When monoclinic HfPtSe4 in P2/m, no. 10 is calculated with SevenNet-0+D3(BJ) (machine-learned potential), the arithmetic mean of the Voigt and Reuss shear moduli is 13.53 GPa and the modulus of elasticity (Hill average) is 37.37 GPa.
We ran PBE on Ti8C5 in R-3m (-2.25% biaxial strain in the (0001) plane, other dimensions held) and found that its calculated bandgap energy is 0.0 eV.
We ran PBE+D3(BJ) on orthorhombic W2O3Se3 in Cmm2, no. 35 (at 2 gigapascals) (remark: doubtful) and found that its minimum first-shell coordination distance d_min of O is 1.714 angstrom.
When trigonal Hg3Se2Te in P-3m1, no. 164 is calculated with HSE06, the calculated bandgap energy is 0.0 eV.